Computed values

According to HSE06@PBE, monoclinic Bi4GeSnTe8 [Cm] (remark: doubtful: the step to a band edge, which was taken from another method's bands, may not hold here) has a theoretical minimum vertical band gap of 0.198 eV.
At the HSE06@PBE level, the (100) surface of LiZnPS4 [I-4] (14.3 Å film) shows a theoretical minimum vertical band gap of 3.893 eV.